crystal  space group  system  functional  unit-cell edge length a [angstrom]  lattice constant c [angstrom]  minimum distance between the two palladium atoms [angstrom]
tetragonal Ag$_{8}$PdZnAl$_{2}$  I4mm  far pair  r²SCAN  5.614  24.85  5.689